Computed values

zirconium molybdenum sulfide ZrMoS$_4$ (#8) by optB86b-vdW → density of states within about 0.2 eV of the Fermi energy 0.591 states/eV per atom
ordered W$_{0.5}$Mo$_{0.5}$ (#131) by optB88-vdW → density of states within about 0.2 eV of the Fermi energy 0.505 states/eV per atom
zinc niobium fluoride ZnNbF$_6$ (#149), pressurized to 10 GPa by rSCAN → density of states within about 0.2 eV of the Fermi energy 1.260 states/eV per atom
ordered PdSi$_{0.75}$Ge$_{0.25}$ (#6) by HSE06 hybrid DFT → density of states within about 0.2 eV of the Fermi energy 0.238 states/eV per atom